We ran PBE on a substitutional N impurity at the O site (N<sub>O</sub>) in LiNbO3-type LiO<sub>3</sub>Ta (doped with 16.7% nitrogen) and found that its M<sub>tot</sub> per cell is 1 μB and its largest atomic spin magnetic moment is 0.268 μB.
When a substitutional N impurity at the O site (N<sub>O</sub>) in Ba<sub>2</sub>O<sub>6</sub>TiZr in Fm-3m (1/24 substitution) is calculated with r2SCAN, the M<sub>tot</sub> per cell is 1 μB and the largest atomic spin magnetic moment is 0.582 μB.
When a substitutional Fe impurity at the Al site (Fe<sub>Al</sub>) in zincblende AlN (1/27 substitution) is calculated with r2SCAN, the M<sub>tot</sub> per cell is 5 μB and the largest atomic spin magnetic moment is 3.857 μB.
We ran PBE+D4 on a neutral Si-site vacancy (V<sub>Si</sub>) in α-cristobalite O<sub>2</sub>Si in P4<sub>1</sub>2<sub>1</sub>2 (supercell of 24 atoms) and found that its M<sub>tot</sub> per cell is 4 μB and its largest atomic spin magnetic moment is 0.936 μB.
When a substitutional Bi impurity at the Si site (Bi<sub>Si</sub>) in orthorhombic N<sub>2</sub>SiZn in Pna2<sub>1</sub> (1/8 substitution) is calculated with PBE+D3(BJ), the M<sub>tot</sub> per cell is 1 μB and the largest atomic spin magnetic moment is 0.265 μB.
When a substitutional Pb impurity at the In site (Pb<sub>In</sub>) (site 1 of 2) in In<sub>3</sub>N<sub>7</sub>Sc<sub>4</sub> in C2/m (doped with 8.33% lead) is calculated with r2SCAN, the M<sub>tot</sub> per cell is 1 μB and the largest atomic spin magnetic moment is 0.149 μB.
We ran PBEsol on O substituting for N (site 5 of 8) in GeSi5N8 in Pm (1 in 16) (remark: doubtful) and found that its M<sub>tot</sub> per cell is 0.322 μB and its largest atomic spin magnetic moment is 0.030 μB.
We ran AM05 on a substitutional N impurity at the O site (N<sub>O</sub>) in O<sub>2</sub>Zr in Ccce (12.5% N doping, -3.6% biaxial strain in the (110) plane) and found that its M<sub>tot</sub> per cell is 1 μB and its largest atomic spin magnetic moment is 0.433 μB.
When a substitutional Pb impurity at the Bi site (Pb<sub>Bi</sub>) in demicheleite-(Br) (BiBrS) (doped with 12.5% lead) is calculated with LDA (remark: doubtful), the M<sub>tot</sub> per cell is 0.001 μB and the largest atomic spin magnetic moment is 0.000 μB.
We ran PBEsol on In substituting for Ti in ilmenite NiTiO3 in R-3 (1 in 8) (remark: doubtful) and found that its M<sub>tot</sub> per cell is 15 μB.
When a neutral Mo-site vacancy (V<sub>Mo</sub>) (site 1 of 2) in Mo<sub>2</sub>S<sub>5</sub>Se<sub>3</sub>W<sub>2</sub> in P3m1 (supercell of 36 atoms) is calculated with PBE+D3(BJ) (remark: doubtful: the moment doesn't fit the electron count, so bands are partly filled on this k-mesh), the M<sub>tot</sub> per cell is 1.334 μB and the largest atomic spin magnetic moment is 0.119 μB.
We ran r2SCAN on a substitutional N impurity at the O site (N<sub>O</sub>) (6-fold site) in BaO<sub>3</sub>Zr in P6<sub>3</sub>/mmc (1/18 substitution) and found that its M<sub>tot</sub> per cell is 1 μB and its largest atomic spin magnetic moment is 0.655 μB.
We ran HSE06 on a substitutional Sb impurity at the Pb site (Sb<sub>Pb</sub>) in rocksalt PbTe (doped with 25% antimony) (remark: doubtful) and found that its M<sub>tot</sub> per cell is 0.249 μB and its largest atomic spin magnetic moment is 0.103 μB.
When Pt substituting for Li in rock-salt LiCl in Fm-3m (1 in 16) is calculated with PBE, the M<sub>tot</sub> per cell is 1 μB and the largest atomic spin magnetic moment is 0.645 μB.
We ran TPSS on a substitutional vanadium impurity at the Mo site in β-MoSi<sub>2</sub> in P6<sub>2</sub>22 (doped with 16.7% vanadium) (remark: doubtful) and found that its M<sub>tot</sub> per cell is 0.363 μB and its largest atomic spin magnetic moment is 0.182 μB.
We ran r2SCAN on a neutral N interstitial in YGa2N3 in P3m1 (24-atom cell) and found that its M<sub>tot</sub> per cell is 1 μB and its largest atomic spin magnetic moment is 0.303 μB.
We ran r2SCAN on a neutral Zn-on-P antisite defect (Zn<sub>P</sub>) in PS<sub>3</sub>Zn in C2/m (supercell of 30 atoms) and found that its M<sub>tot</sub> per cell is 1 μB and its largest atomic spin magnetic moment is 0.129 μB.
We ran PBE0 on a substitutional Cl impurity at the Te site (Cl<sub>Te</sub>) in TeZn in I-4m2 (25% Cl doping, +1.2% biaxial strain in the (001) plane) (remark: doubtful) and found that its M<sub>tot</sub> per cell is 0.033 μB and its largest atomic spin magnetic moment is 0.004 μB.
We ran PBEsol on a neutral Si-site vacancy (V<sub>Si</sub>) (site 3 of 3) in Ge<sub>3</sub>N<sub>8</sub>Si<sub>3</sub> in Pm (supercell of 28 atoms) (remark: doubtful: the moment doesn't fit the electron count, so bands are partly filled on this k-mesh) and found that its M<sub>tot</sub> per cell is 2.702 μB and its largest atomic spin magnetic moment is 0.614 μB.
We ran PBE on a substitutional Ag impurity at the Si site (Ag<sub>Si</sub>) in GeO<sub>4</sub>Si in C222<sub>1</sub> (1/4 substitution) and found that its M<sub>tot</sub> per cell is 1 μB and its largest atomic spin magnetic moment is 0.246 μB.
We ran PBEsol on a substitutional In impurity at the Sn site (In<sub>Sn</sub>) in Si<sub>11</sub>Sn in P-4m2 (1/4 substitution) (remark: doubtful) and found that its M<sub>tot</sub> per cell is 0.262 μB and its largest atomic spin magnetic moment is 0.025 μB.
We ran SCAN on a neutral Ga-on-P antisite defect (Ga<sub>P</sub>) in AlAs<sub>3</sub>Ga<sub>3</sub>P in Pm (supercell of 32 atoms) (remark: doubtful: the moment doesn't fit the electron count, so bands are partly filled on this k-mesh) and found that its M<sub>tot</sub> per cell is 0.738 μB and its largest atomic spin magnetic moment is 0.099 μB.
We ran PBEsol on a substitutional Nb impurity at the Sn site (Nb<sub>Sn</sub>) in CsI<sub>6</sub>RbSn in F-43m (1/4 substitution) (remark: doubtful: the moment doesn't fit the electron count, so bands are partly filled on this k-mesh) and found that its M<sub>tot</sub> per cell is 0.717 μB and its largest atomic spin magnetic moment is 0.367 μB.
When a P substitutional (P<sub>C</sub>) in a sheet of C (1/32 substitution) is calculated with r2SCAN, the M<sub>tot</sub> per cell is 1 μB and the largest atomic spin magnetic moment is 0.122 μB.